DFT results

PBEsol predicts that CuPt-type In0.5Ga0.5P (+3% equibiaxial strain in (0001)) has a strain normal to the (0001) plane of -1.542 %. PBEsol predicts that layered alpha-LiAlO2 (-2.4% equibiaxial strain in (0001)) has a strain normal to the (0001) plane of 0.591 %. PBE+D3(BJ) gives Bi2Te3 (R-3m) (+1.2% equibiaxial strain in (0001)) a strain normal to the (0001) plane of -1.324 %. PBEsol predicts that MnB2 (P6/mmm) (-1.5% equibiaxial strain in (0001)) has a strain normal to the (0001) plane of 1.257 %. PBE gives Hf3N2 (R3m) (-0.75% equibiaxial strain in (0001)) a strain normal to the (0001) plane of 0.508 %. PBEsol gives Sc3In2N5 (R-3m) (+1.2% biaxial strain in the (0001) plane) a strain normal to the (0001) plane of -0.654 %. PBEsol predicts that Ga2AlP3 (P3m1) (+1% biaxial strain in the (0001) plane) has a strain normal to the (0001) plane of -0.476 %. PBE gives IrRhCo8 (P3m1) (-1.5% equibiaxial strain in (0001)) a strain normal to the (0001) plane of 0.886 %. r2SCAN predicts that SnSi2CGe2 (P3m1) (-1% equibiaxial strain in (0001)) has a strain normal to the (0001) plane of 0.340 %. PBEsol predicts that In6P3As2Sb (P3m1) (-0.5% equibiaxial strain in (0001)) has a strain normal to the (0001) plane of 0.305 %. PBE predicts that SrAu2 (P6/mmm) (-1.5% equibiaxial strain in (0001)) has a strain normal to the (0001) plane of 2.155 %. PBEsol gives LiMgZnMn3O8 (R3m) (-1.5% equibiaxial strain in (0001)) a strain normal to the (0001) plane of 1.076 %. PBE gives Hf5C2N3 (R-3m) (-2.4% equibiaxial strain in (0001)) a strain normal to the (0001) plane of 1.528 %. PBE predicts that ordered ZnS0.75Se0.25 (P3m1) (-2% equibiaxial strain in (0001)) has a strain normal to the (0001) plane of 1.204 %. r2SCAN predicts that AgCu2Sn (P-6m2) (-1.6% equibiaxial strain in (0001)) has a strain normal to the (0001) plane of 1.414 %. PBE+D3(BJ) gives WMoSe4 (P-6m2) (+4.5% biaxial strain in the (0001) plane) a strain normal to the (0001) plane of -1.675 %.